Calculated properties

Calculations on MnFeTe2 (space group P-3m1) with PET-OMat-S (machine-learned potential) yield a formation energy per atom of -0.03 eV atom⁻¹.

Calculations on a neutral vacant N site (Va_{N}) (site 2 of 8) in ordered Ge1.5Si1.5N4 (space group Pm) (28 atoms per supercell) with GGA-PBEsol (remark: doubtful) yield a M_tot per cell of 0.958 μ_B.

Calculations on the (11-20) face of ordered In0.5Ga0.25Al0.25N (space group P3m1) (film thickness 6.7 Å) with HSE06@PBE yield a calculated minimum direct band gap of 1.893 eV.

In the lab, In2O3 (Ia-3) shows an electron affinity of 4.5 eV. With revPBE+D3(BJ), we obtain for the (0001) surface of corundum-type In2O3 (space group R-3c) (9.7 Å film) an EA of 4.77 eV.

With HSE06@PBE, we obtain for a 2D slab of GeC (germanium carbide) (space group P6_3/mmc) (1-layer) an ionization energy of 5.25 eV.

With optB88-vdW, we obtain for substitutional Sb on the W site (Sb_{W}) in ordered Mo0.5W0.5S2 (space group P-3m1) (1-in-8 replacement) (remark: doubtful) a M_tot per cell of 0.921 μ_B.

Calculations on Fe5Ni2 (space group C2/m) with GGA-PBEsol yield a lattice parameter a of 8.238 angstrom, a lattice parameter b of 2.434 angstrom, a lattice constant c of 7.682 angstrom, a crystallographic density Dx of 8.626 g/cc, a mean distance to the closest neighbouring atom of 2.428 angstrom and an angle β between the conventional lattice vectors a and c of 97.53 °.

With MACE-MPA-0 (machine-learned potential), we obtain for the (11-20) face of PtCoSi4 (space group R-3m) (film thickness 5.8 Å) a specific surface energy of 1.35 J/m2.